Calculated properties

1. Ba2Cd2As2O (I4/mmm): MACE-MPA-0 (machine-learned potential) elastic stiffness c44 16.76 GPa, νH 0.305, polycrystalline P-wave velocity 3.487 km s⁻¹, polycrystalline transverse sound velocity 1.848 km s⁻¹, Debye temperature from elastic constants 206.8 K
2. tetragonal MgAg2SnS4 (P-42m, No. 111): PET-OMat-S (machine-learned potential) elastic stiffness c44 21.99 GPa, νH 0.357, polycrystalline P-wave velocity 4.196 km s⁻¹, polycrystalline transverse sound velocity 1.978 km s⁻¹, Debye temperature from elastic constants 228.5 K
3. tetragonal ScCo2Ag (P4/mmm, No. 123): MACE-MPA-0 (machine-learned potential) elastic stiffness c44 82.41 GPa, νH 0.331, polycrystalline P-wave velocity 5.015 km s⁻¹, polycrystalline transverse sound velocity 2.521 km s⁻¹, Debye temperature from elastic constants 344.8 K
4. BaSrIn2 (P4/mmm): PET-MAD-S 1.6 (machine-learned potential) elastic stiffness c44 24.09 GPa, νH 0.235, polycrystalline P-wave velocity 3.110 km s⁻¹, polycrystalline transverse sound velocity 1.831 km s⁻¹, Debye temperature from elastic constants 183.1 K
5. hexagonal TiVWN3 (P-6, No. 174): MACE-MPA-0 (machine-learned potential) elastic stiffness c44 137.7 GPa, νH 0.297, polycrystalline P-wave velocity 8.035 km s⁻¹, polycrystalline transverse sound velocity 4.319 km s⁻¹, Debye temperature from elastic constants 678.3 K
6. tetragonal Sr4CaO5 (I4/m, No. 87): SevenNet-l3i5 (machine-learned potential) elastic stiffness c44 53.73 GPa, νH 0.228, polycrystalline P-wave velocity 5.903 km s⁻¹, polycrystalline transverse sound velocity 3.503 km s⁻¹, Debye temperature from elastic constants 449.6 K
7. hexagonal CdCo3Ge2 (P6/mmm, No. 191): MACE-MPA-0 (machine-learned potential) elastic stiffness c44 60.63 GPa, νH 0.281, polycrystalline P-wave velocity 5.268 km s⁻¹, polycrystalline transverse sound velocity 2.908 km s⁻¹, Debye temperature from elastic constants 392.0 K
8. hexagonal BeZn2STe2 (P6_3mc, No. 186): PET-OMat-S+D3(BJ) (machine-learned potential) elastic stiffness c44 22.57 GPa, νH 0.289, polycrystalline P-wave velocity 4.338 km s⁻¹, polycrystalline transverse sound velocity 2.361 km s⁻¹, Debye temperature from elastic constants 275.4 K